Computed values

Hf4Ag3PdCu4 [#38] / DFT (PBEsol) / calculated band gap 0.00 eV
PbCu2TiS4 [I222], at 3 GPa / hybrid DFT (HSE06) / calculated band gap 0.89 eV
SiC2N4 [#224], under biaxial strain of +3% in the (001) plane, other dimensions fixed / DSH (remark: doubtful: the step to a band edge, which was taken from another method's bands, may not hold here) / calculated band gap 7.47 eV
In3AlN3As [P3m1] / hybrid DFT (HSE06) / calculated band gap 0.00 eV
Ba4Zr3S10 [I4/mmm], -3% uniaxial strain along [110] / PBE0 / calculated band gap 1.81 eV
Ni2AgS4 [#10], at 6 GPa / PBEsol+DMFT / calculated band gap 0.00 eV
Pb2SnTi3O9 [P4/mmm], at 6 GPa / hybrid DFT (HSE06) / calculated band gap 2.26 eV
CdHg3S4 [#215], in the unit cell of MgHg3S4 / hybrid DFT (HSE06) / calculated band gap 0.84 eV